DFT results

Crystal & Space group & Case & Theory & Remark & Result & observed \\
\hline
orthorhombic GaAlAsSb(100) slab & Pmm2 & slab thickness = 6.3 Å & HSE06 & - & E_vac − E_CBM 4.67 eV & - \\
cubic ThRhSb(110) slab & F-43m & slab thickness = 7.0 Å & HSEsol & - & E_vac − E_CBM 3.33 eV & - \\
hexagonal SrPt2Ge(10-10) slab & P63/mmc & slab thickness = 11.3 Å & HSE06 & - & calculated VBM–CBM gap 0.00 eV & - \\
trigonal U2PN2(10-11) slab & P-3m1 & slab thickness = 5.8 Å & optPBE-vdW & - & magnetic moment 0.55 μB/atom & - \\
hexagonal Ta2Mn3Ni & P63/mmc & - & HSEsol & - & calculated VBM–CBM gap 0.00 eV & - \\
trigonal Mo2V2S7Te & P3m1 & neutral missing S atom (site 6 of 7), 36 atoms per supercell & r2SCAN+D3(BJ) & - & average DOS within approximately ±0.4 eV of the Fermi level 0.274 states/eV per atom; electron spin polarization in an energy window around EF -11.30 %; cell spin magnetic moment 4.362 μB; maximum local spin moment 0.902 μB & - \\
tetragonal La2IrRh3Ga4 & P-4m2 & - & r2SCAN+SOC & - & average DOS within approximately ±0.4 eV of the Fermi level 0.476 states/eV per atom & - \\
BaMgO2 & P4/nmm & (100) surface, 11.8 Å film & HSE06 & - & calculated lowest direct bandgap 4.003 eV & - \\
ScTiSi & P4/nmm & (001) surface, 21.5 Å film & WC & - & work function φ 3.16 eV & - \\
rhombohedral CaGa2As2O7 & R32 & neutral missing As atom, 36 atoms per supercell & r²SCAN & - & cell spin magnetic moment 3 μB; maximum local spin moment 0.621 μB & - \\
tetragonal Co8Sn(101) slab & I4/mmm & slab thickness = 9.7 Å & r²SCAN & - & mean nearest-neighbor separation 2.373 Å; slab thickness between the outermost nuclei 8.384 Å; shortest interatomic distance 2.290 Å & - \\
orthorhombic Ta4Ga2N & Pbam & neutral missing Ta atom (15-fold site), 28 atoms per supercell & r²SCAN & - & largest displacement magnitude among host-lattice atoms 0.231 Å & - \\
triclinic Ni8SnAs2(001) slab & P-1 & slab thickness = 12.0 Å & r²SCAN & - & mean nearest-neighbor separation 2.331 Å; slab thickness between the outermost nuclei 10.30 Å; shortest interatomic distance 2.274 Å & - \\
orthorhombic BaSi2 & - & vanadium incorporated on the Si sublattice (site 2 of 3), 1/16 substitution & GGA-PBEsol & - & cell spin magnetic moment 3 μB; maximum local spin moment 2.259 μB & - \\
monoclinic Ni2Zr3Ge4 & C2/m & neutral missing Ge atom (3-fold site), 27 atoms per supercell & HSEsol & - & average DOS within approximately ±0.4 eV of the Fermi level 0.366 states/eV per atom & - \\
rhombohedral GaAl6PAs6 & R3m & neutral As-on-Al antisite defect (site 3 of 6), 42 atoms per supercell & DD-PBE0 & - & calculated HOMO-LUMO energy gap ΔEHL 0.817 eV & - \\
tetragonal TaSiTe & P4/nmm & - & rVV10 & - & average DOS within approximately ±0.2 eV of the Fermi level 0.437 states/eV per atom; isotropic shear modulus μ (Hill approximation) 30.08 GPa; isotropic Young's modulus in the Voigt–Reuss–Hill (VRH) scheme 76.80 GPa; stiffness matrix element C11 178.6 GPa; stiffness matrix element C12 36.31 GPa; stiffness matrix element C13 23.84 GPa & - \\
Sr3Cu2Ge3 & Cmcm & - & AM05 & - & calculated VBM–CBM gap 0.00 eV & - \\
orthorhombic ScNiZn4 & Pmma & Hf incorporated on the Sc sublattice, 1/4 substitution & WC & - & average DOS within approximately ±0.4 eV of the Fermi level 0.472 states/eV per atom & - \\
monoclinic CaMgCu & P21/c & - & r²SCAN & - & cell volume per atom 23.0 Å3/atom & - \\
CaGeO3 perovskite & Pnma & vanadium incorporated on the Ge sublattice, 1/8 substitution & AM05 & doubtful: it includes the strain energy of another functional's geometry & substitutional energy -1.95 eV & - \\
Ca2O2Cl3 & C2/m & (010) surface, 4.0 Å film & HSE06 & doubtful: it includes the strain energy of another functional's geometry & surface energy γ 0.23 J/m2 & - \\
monoclinic Cd2ZnS2Se & Cm & neutral Cd-on-Zn antisite defect (site 1 of 2), vs. pure elements, 24 atoms/cell & BEEF-vdW & doubtful: it includes the strain energy of another functional's geometry & formation energy E_f 0.45 eV & - \\
Hf5Co2Au & I4/mcm & neutral Hf interstitial, 32-atom cell, from the pure elements & SCAN+rVV10 & doubtful: it includes the strain energy of another functional's geometry & formation energy E_f 1.78 eV & - \\
cubic Ag(311) slab & Fm-3m & slab thickness = 8.6 Å & r²SCAN & - & work function φ 4.17 eV & Ag (Fm-3m): work function = 4.64 eV \\
Cd3S2Te & Fdd2 & - & r²SCAN & - & formation energy from the elements -0.72 eV atom⁻¹ & - \\
tetragonal Mg7InSn2(100) slab & I4/mmm & slab thickness = 7.2 Å & r2SCAN+D3(BJ) & - & average DOS within approximately ±0.2 eV of the Fermi level 0.265 states/eV per atom & - \\
tetragonal V2Ir3Al & P4/mmm & Ge incorporated on the Al sublattice, 1/4 substitution & HSE06 & - & average DOS within approximately ±0.4 eV of the Fermi level 0.549 states/eV per atom & - \\
monoclinic Ge3As2P & C2/m & - & rev-vdW-DF2 & doubtful: the gap is so narrow that the bands may be inverted & mh* (harmonic average over directions) 0.261 m_e & - \\
monoclinic TiTa2Nb2 & C2/m & - & PET-OMat-S (machine-learned potential) & - & lowest ω_opt(Γ) (< 0 if imaginary) 82.71 cm-1 & - \\
rhombohedral Hf7TiC8 & R-3m & Zr incorporated on the Hf sublattice (site 2 of 4), 1/21 substitution & HSE06 & doubtful: it includes the strain energy of another functional's geometry & substitutional energy 0.11 eV & - \\
TaWN & P3m1 & (11-20) surface, 4.6 Å film & r²SCAN & - & average DOS within approximately ±0.2 eV of the Fermi level 0.798 states/eV per atom & - \\